Computed values

* Sr3Hf2SnO9 (P4/mmm): r2SCAN meta-GGA hole effective mass mh* harmonically averaged over directions 1.329 mₑ
* WC-type NbN (P-6m2): DFT (PBEsol) heat of formation -1.33 eV atom⁻¹ [experiment: NbN (phase not stated): formation enthalpy = -56.2 kcal/mol (298 K)]